Computed values

zinc blende GaAs, Ca at the Ga position, charge -1 | DFT-PBEsol (remark: from a small supercell, whose images affect the defect strongly) | distance from Ca to As (the 4 nearest As): 2.71 Å | stretching force constant between Ca and As (the 4 nearest As): 5.9 eV/Å²